formula & case & theory & remark & Cu 2p3/2 core-level binding energy (CLBE, Fermi-level reference, aligned to one measured peak) [eV] & Cu 2p3/2 binding energy shift relative to the substrate peak [eV] \\
\hline
clean Cu(111) & surface Cu atom (bonded to 9 Cu, and to Cl of the adsorbate; 0.1 Å above the adsorbate-free surface's top heavy atom) beside intact adsorbed HfCp2Cl2, 1.14 nm⁻² coverage & PBEsol ΔSCF on r2SCAN+rVV10 geometries & its lab check passed, but had no case like this & 932.55 & -0.26 \\